ωB97M-V//r²SCAN+rVV10 predicts that 3-hexyne adsorbed on a-SiO2 (4.1 OH/nm²) (lateral cell area: 1.45 nm²) (remark: not checked against measurements; one patch of a glass that a learned potential made; the slab has a lower form) has an adsorption energy of the intact molecule, negative when bound of -0.86 eV.